Computed values

formula & space group & case & method & remark & result \\
\hline
Li1 O6 Ti2 Y1 & R3 & uniaxially strained by +1% along [11$\bar{2}$0] & DFT-HSE06 & doubtful & hole mass (harmonic mean over directions) 5.943 m_e \\
Ba2InBi5 & I4mm & - & DFT-PBEsol & - & bulk modulus 37 GPa \\
C$_{20}$H$_{10}$N$_2$ & P$\bar{1}$ & at p = 4 GPa & PET-OMat-S+D3(BJ) (machine-learned potential) & - & lowest optical phonon at the zone centre (negative if imaginary) 77.10 cm⁻¹ \\
Al1 Sc5 Zn4 & P4/mmm & - & DFT-PBEsol & - & lowest optical phonon at the zone centre (negative if imaginary) 75.28 cm⁻¹ \\
CH7Ga3O & P-1 & - & r2SCAN+D3(BJ) & - & energy of formation 0.10 eV/atom \\
Ru7Rh2Ni & P3m1 & -3% biaxial strain in the (0001) plane & DFT-HSE06 & - & volume 12.5 Å³/atom \\
Sr2Ca2Sb2S & I4/mmm & +4.5% shear strain between [001] and [110] & DFT-r2SCAN & - & hole mass (harmonic mean over directions) 0.382 m_e; energy relative to the unstrained cell 4.162 meV/atom; shear stress 0.892 GPa \\
Au1 Y3 & Cmcm & - & MACE-MPA-0 (machine-learned potential) & - & shear modulus (Hill average) 16.22 GPa; Young's modulus (Hill average) 43.54 GPa; Poisson's ratio (Hill average) 0.342; longitudinal speed of sound in a polycrystal 3.163 km/s; transverse speed of sound in a polycrystal 1.548 km/s; elastic Debye temperature 169.6 K \\
Cd1 Ge1 O6 Te1 & P312 & - & DFT-PBEsol & - & bulk modulus 131 GPa \\
Ag1 Mo1 Pd4 & Pmmm & +1.2% isotropic strain within the (010) plane & DFT-r2SCAN & - & lattice constant a 2.798 Å; lattice constant b 3.941 Å; lattice constant c 8.399 Å; density 11.29 g/cm³; mean distance to the nearest neighbour 2.709 Å; shortest distance from Mo to its first shell of neighbours 2.699 Å \\
Au2 Ge1 O4 Sr1 & I222 & uniaxially strained by -2% along [010] & DFT-PBEsol & - & volume 15.9 Å³/atom \\
C4 Mo1 W2 Zr1 & C2/m & - & MACE-MPA-0 (machine-learned potential) & without LO-TO splitting & top optical phonon 627 cm-1 \\